With a tunnelling model on r²SCAN (VASP, relaxed, force limit: 0.01), we obtain for sample 4 of Si0.5Ge0.5 contacted by amorphous Ti0.50(Si,Ge)0.50 with the Si atom at site 1 of plane 3 (adjacent to 3 Ge and 1 Si) replaced by Ga a log₁₀ of contact resistivity ρ_c in Ω-cm² of -9.24. Calculations on the amorphous Ti0.50(Si,Ge)0.50 contact to Si0.5Ge0.5 with Si replaced by As at film site 8 (sample 7, neighbouring atoms 3 Ti, 1 Ge and 1 Si) with a tunnelling model on r²SCAN (VASP, relaxed) yield a log₁₀ of contact resistivity ρ_c in Ω-cm² of -9.08. With a tunnelling model on r²SCAN (our DFT code, unrelaxed, spin orbit: False), we obtain for sample 2 of Si0.5Ge0.5 contacted by amorphous Ti0.50(Si,Ge)0.50 with the Si atom at site 1 of plane 5 (adjacent to 2 Ge and 2 Si) replaced by Sb a log₁₀ of contact resistivity ρ_c in Ω-cm² of -9.55. With a tunnelling model on r²SCAN (VASP, relaxed), we obtain for the P-on-Si defect in atomic layer 3 (site 4, next to 4 Si atoms) of the Si/amorphous Ti0.50Si0.50 junction, sample 17 a log₁₀ of contact resistivity ρ_c in Ω-cm² of -9.37. With a tunnelling model on r²SCAN (VASP, relaxed), we obtain for sample 23 of the junction between amorphous Ti0.50Si0.50 and the underlying Si with one Sn atom in an interstice of the film (site 1, coordination shell of 4 Ti and 5 Si) a log₁₀ of contact resistivity ρ_c in Ω-cm² of -9.36. Calculations on In for Si in plane 4 (site 1, with 4 Si as neighbours) at a contact of amorphous Ti0.50Si0.50 on Si, sample 11 with a tunnelling model on HSE06 (our DFT code, unrelaxed) yield a log₁₀ of contact resistivity ρ_c in Ω-cm² of -9.20. With a tunnelling model on r²SCAN (VASP, relaxed), we obtain for the selenium dopant replacing silicon at site 8 of atomic plane 5 (coordinated by 4 Si) at the interface between silicon and amorphous Ti0.50Si0.50, wide sample 1 a log₁₀ of contact resistivity ρ_c in Ω-cm² of -9.49. With a tunnelling model on r²SCAN (VASP, relaxed), we obtain for the B-on-Si defect in atomic layer 5 (site 4, next to 4 Si atoms) of the Si/amorphous Ti0.50Si0.50 junction, sample 1 a log₁₀ of contact resistivity ρ_c in Ω-cm² of -9.33. Calculations on substitutional As on Si site 1 (1 Mo and 4 Si neighbors) in layer 1 of the a-Mo0.33Si0.67/Si interface (sample 1) with a tunnelling model on HSE06+SOC yield a log₁₀ of contact resistivity ρ_c in Ω-cm² of -8.95. Calculations on substitutional As on Si site 10 (4 Ti and 4 Si neighbors) in the film of the amorphous Ti0.50Si0.50/Si contact (sample 6) with a tunnelling model on HSE06+SOC yield a log₁₀ of contact resistivity ρ_c in Ω-cm² of -9.21. With a tunnelling model on r²SCAN (VASP, relaxed), we obtain for Sb for Si in plane 1 (site 4, with 1 Pt and 3 Si as neighbours) at a contact of amorphous Pt0.50Si0.50 on Si, sample 1 a log₁₀ of contact resistivity ρ_c in Ω-cm² of -9.11. Calculations on sample 4 of Si0.5Ge0.5 contacted by amorphous Ti0.33(Si,Ge)0.67 with the Si atom at site 1 of plane 5 (adjacent to 1 Ge and 3 Si) replaced by Se with a tunnelling model on r²SCAN (VASP, relaxed, k points: 6) yield a log₁₀ of contact resistivity ρ_c in Ω-cm² of -9.47. Calculations on Sb for Si in plane 2 (site 2, with 4 Si as neighbours) at a contact of amorphous Ni0.50Si0.50 on Si, sample 4 with a tunnelling model on r²SCAN (VASP, relaxed) yield a log₁₀ of contact resistivity ρ_c in Ω-cm² of -9.22. With a tunnelling model on r²SCAN (VASP, relaxed), we obtain for the S-on-Si defect in atomic layer 3 (site 1, next to 4 Si atoms) of the Si/amorphous Ti0.50Si0.50 junction, sample 17 a log₁₀ of contact resistivity ρ_c in Ω-cm² of -9.49. Calculations on the Ga-doped a-Ti0.50Si0.50/Si contact (wide sample 6, dopant on Si site 5 in plane 1, coordination: 1 Ti + 4 Si) with a tunnelling model on r²SCAN (VASP, relaxed) yield a log₁₀ of contact resistivity ρ_c in Ω-cm² of -8.98. Calculations on the Ga-on-Si defect in atomic layer 3 (site 1, next to 4 Si atoms) of the Si/amorphous Zr0.50Si0.50 junction, sample 3 with a tunnelling model on r²SCAN (VASP, relaxed, force limit: 0.01) yield a log₁₀ of contact resistivity ρ_c in Ω-cm² of -9.19. Calculations on sample 9 of Si0.5Ge0.5 contacted by amorphous Ti0.50(Si,Ge)0.50 with the Si atom at site 2 of plane 3 (adjacent to 2 Ge and 2 Si) replaced by P with a tunnelling model on HSE06+SOC yield a log₁₀ of contact resistivity ρ_c in Ω-cm² of -9.38. With a tunnelling model on HSE06+SOC, we obtain for the Al impurity with 2 titanium and 6 silicon neighbours in a cavity of the amorphous Ti0.50Si0.50 overlayer contacting the Si substrate (site 1 of wide sample 3) a log₁₀ of contact resistivity ρ_c in Ω-cm² of -8.06. Calculations on substitutional Sb on Si site 4 (1 Ti and 4 Si neighbors) in layer 2 of the a-Ti0.50Si0.50/Si interface (sample 15) with a tunnelling model on r²SCAN (our DFT code, on VASP's structure) yield a log₁₀ of contact resistivity ρ_c in Ω-cm² of -9.30. With a tunnelling model on HSE06+SOC, we obtain for the P-on-Si defect in atomic layer 4 (site 1, next to 4 Si atoms) of the Si/amorphous Co0.50Si0.50 junction, sample 3 a log₁₀ of contact resistivity ρ_c in Ω-cm² of -9.45. With a tunnelling model on HSE06+SOC, we obtain for Se for Si in plane 2 (site 2, with 4 Si as neighbours) at a contact of amorphous Ni0.50Si0.50 on Si, sample 4 a log₁₀ of contact resistivity ρ_c in Ω-cm² of -9.21. Calculations on Sb for Si in plane 3 (site 3, with 4 Si as neighbours) at a contact of amorphous Co0.50Si0.50 on Si, sample 2 with a tunnelling model on HSE06+SOC yield a log₁₀ of contact resistivity ρ_c in Ω-cm² of -9.30. Calculations on In_Si at the a-Ni0.50(Si,Ge)0.50/Si0.5Ge0.5 contact (sample 4, plane 2, site 4, neighbors: 1 Ni, 2 Ge, 2 Si) with a tunnelling model on r²SCAN (VASP, relaxed, spin orbit: False) yield a log₁₀ of contact resistivity ρ_c in Ω-cm² of -9.15. Calculations on Sn for Si in plane 2 (site 4, with 1 Ni and 4 Si as neighbours) at a contact of amorphous Ni0.50Si0.50 on Si, sample 2 with a tunnelling model on r²SCAN (VASP, relaxed) yield a log₁₀ of contact resistivity ρ_c in Ω-cm² of -9.16.